DFT results

LiNO3 (space group R-3c), +1% uniaxial strain along [11-20]; PBEsol; lattice constant a 4.691 Å; lattice constant c 14.87 Å; crystal density 2.410 g/cm^3; mean nearest-neighbour (NN) spacing 1.434 Å; minimum distance from Li to its nearest neighbors 2.126 Å; longest Li bond length in the first coordination shell 2.151 Å [experiment: unstrained LiNO3 (G0_1 type, R-3c): a = 4.68, c = 15.23 Å; unstrained LiNO3 (R-3c): density 2.4 g/cm³ (298 K)]
WNb6 (space group Fmmm), uniaxial strain ∥ [100]: +1.2%; GFN1-xTB (tight binding); strain energy per atom 1.068 meV per atom; uniaxial stress (tension positive) 1.248 GPa
ordered Hg0.5Zn0.5Se (space group R3m), fixed HgZnS2 cell; r2SCAN+rVV10; calculated E_gap 0.24 eV
AuCuGa4 (space group Pmn2_1), fixed AuAgGa4 cell; PBEsol; calculated E_gap 0.00 eV